Computed values

When the loss of one H atom from adsorbed CH3C(CH)CH3 to the Rh(111) surface, leaving CH3C(C)CH3* and H* is calculated with RPBE//rev-vdW-DF2 (remark: not checked against measurements), the ΔE_rxn (species adsorbed separately) is -0.53 eV.